DFT results

CsInBiH(11-20) slab in No. 156, 9.5 Å film
functional: r²SCAN
electron affinity: 2.52 eV

beta-plumbic oxide in No. 136, selenium on the oxygen site, 1 in 16
functional: WC
remark: doubtful: it includes the strain energy of another functional's geometry
ΔE_sub: 2.12 eV

HfSiC₂ in No. 186, tin on the silicon site (site 2 of 2), 1 in 12
functional: r²SCAN
ΔE_sub: 1.14 eV

HgTe in P3221, V substituting for Hg, 1 in 12
functional: HSE06
calculated max. energy gap near EF: 1.093 eV
calculated energy separation between the highest filled and lowest empty states: 1.093 eV
net spin magnetization integrated over the cell: 3 μB
largest atomic spin magnetic moment: 2.648 μB
measured: undoped HgTe (phase not stated): band gap 0.0 eV (zero-gap material)

AlPt₁₃Pd₂ in No. 38, close pair
functional: BEEF-vdW
remark: doubtful: it includes the strain energy of another functional's geometry
pair association energy (negative favors association): 0.122 eV

PbRuTeO₆(11-20) slab in No. 149, 5.3 Å film
functional: PBEsol+DMFT
largest persistent d-electron local moment in the paramagnet: 0.249 μB
largest instantaneous d-electron local moment: 1.552 μB

CoAg2Cu3 in P-3m1, (11-20) surface, 8.0 Å film
functional: LDA
remark: doubtful
WF: 4.71 eV

ScInN₂ in No. 51, oxygen on the nitrogen site (next to 5 In and 1 Sc), 1 in 16
functional: PBEsol
ΔE_sub: -2.25 eV

SrRh₆SiAs₃ in No. 187, neutral arsenic interstitial, 33-atom cell, from the pure elements
functional: PBEsol
defect formation energy: 4.39 eV

BeHg₅Te₆ in No. 8
functional: r²SCAN
unit-cell edge length a: 7.836 Å
cell length b: 13.61 Å
lattice constant c: 7.848 Å
density: 7.472 g cm⁻³
nearest-neighbor distance averaged over all atoms: 2.678 Å
β (conventional cell): 109.3 °

PVS₄ in No. 12, atomically thin sheet, 2 layers
functional: HSE12s
remark: doubtful
valence band maximum below the vacuum level: 6.57 eV

Sr₂SnO₂S₂(010) slab in No. 12, 5.7 Å film
functional: r²SCAN
surface energy: 0.89 J m⁻²

ScHfN₂ in No. 194, carbon on the nitrogen site, 1 in 16
functional: MACE-MPA-0 (machine-learned potential)
ΔE_sub: 2.17 eV

Sc₃Hf₂ZrN₆ in No. 12
functional: r²SCAN
ΔHf: -2.12 eV atom⁻¹

MgCdZn₂Te₄(11-20) slab in No. 160, 4.4 Å film
functional: HSE06
calculated minimum direct band gap: 3.186 eV

CdGaSbTe in No. 160
functional: PBEsol
ΔHf: -0.22 eV atom⁻¹

La2Au3Ga5 in P-4m2, neutral Ga vacancy (site 2 of 4), 30-atom cell
functional: r²SCAN
average nearest-neighbor outward relaxation at the defect site: -0.097 Å
maximum atomic displacement in the host lattice: 0.238 Å

Co3Cu in P4/mmm, (110) surface, 8.7 Å film
functional: PBEsol
nearest-neighbor distance averaged over all atoms: 2.400 Å
z_max − z_min of the slab's atomic positions: 7.006 Å
smallest interatomic separation: 2.351 Å

Y₂Ir₄CuP₃ in No. 115, neutral copper vacancy, 40-atom cell
functional: HISS
electronic DOS in a window of about ±0.4 eV centered on the Fermi energy: 0.210 states/eV per atom

strontium iron rhenium oxide (Sr₂FeReO₆) in No. 87
functional: HSE06
remark: doubtful
largest atomic spin magnetic moment: 4.096 μB

TiTaMn₄ in No. 216, chromium on the manganese site, 1 in 16
functional: r²SCAN
remark: doubtful: the cells may be in different spin or electronic states, so their differences needn't come from the stated change
unit-cell edge length a: 6.916 Å
average bond length at the dopant site (6 nearest neighbors): 2.395 Å
change in average atomic volume: 3.519 %

ScCr₂Ga₄(101) slab in No. 139, 7.8 Å film
functional: r2SCAN+rVV10
remark: doubtful: the cells may be in different spin or electronic states, so their differences needn't come from the stated change
largest atomic spin magnetic moment: 3.403 μB

Ti₅Ge₃ in No. 162, tin on the germanium site, 1 in 18
functional: PBEsol
electronic DOS in a window of about ±0.4 eV centered on the Fermi energy: 0.751 states/eV per atom

PdAu(100) slab in No. 51, 11.7 Å film
functional: r²SCAN
electronic DOS in a window of about ±0.2 eV centered on the Fermi energy: 0.705 states/eV per atom

CrRh₂Sn in No. 139, bismuth on the tin site, 1 in 8
functional: r²SCAN
electronic DOS in a window of about ±0.4 eV centered on the Fermi energy: 0.506 states/eV per atom
spin polarisation near the Fermi level: 0.48 %
net spin magnetization integrated over the cell: 0.472 μB
largest atomic spin magnetic moment: 3.314 μB

Sr₂CrNbO₆ in No. 225
functional: r²SCAN
remark: not the ground state
G_VRH: 111.1 GPa
polycrystalline Young's modulus (Hill): 277.1 GPa
elastic modulus C11: 353.9 GPa
elastic modulus C12: 97.28 GPa
elastic modulus C44: 100.9 GPa
largest atomic spin magnetic moment: 2.749 μB

Zr₄Co₇Ge₃Si₃ in No. 160, neutral silicon antisite on the cobalt site (6-fold site), 34-atom cell
functional: r2SCAN+rVV10
electronic DOS in a window of about ±0.4 eV centered on the Fermi energy: 0.606 states/eV per atom

AgS₂ in No. 9, antimony on the sulfur site (site 3 of 4), 1 in 32
functional: HSE06
calculated max. energy gap near EF: 1.533 eV
calculated energy separation between the highest filled and lowest empty states: 0.000 eV

Ga6Al4AsN3P6 in C2
functional: PET-OMAD-S (machine-learned potential)
G_VRH: 53.20 GPa
polycrystalline Young's modulus (Hill): 135.6 GPa
highest Gamma-point phonon wavenumber of the calculated cell: 578.7 cm⁻¹
energy of mixing ΔE_mix (reference states: Ga₃Al₂N₂P₃ and Ga₃Al₂As₂P₃, both in space group I-4m2): 5.166 meV atom⁻¹
Poisson's ratio (Voigt–Reuss–Hill average): 0.274
empirically estimated Vickers hardness: 8.034 GPa

TlCdCrCl₆ in No. 149, neutral chlorine interstitial, 27-atom cell
functional: r²SCAN
maximum atomic displacement in the host lattice: 2.377 Å

wurtzite-stannite copper cadmium germanium selenide(010) slab, 13.7 Å film
functional: HSE06
calculated minimum direct band gap: 1.017 eV
measured: bulk Cu2CdGeSe4 (orthorhombic, Pmn21): band gap 1.2 eV

Ba2NiB2O6 in C2/m, (010) surface, 7.9 Å film
functional: HSE06
electron affinity: 2.28 eV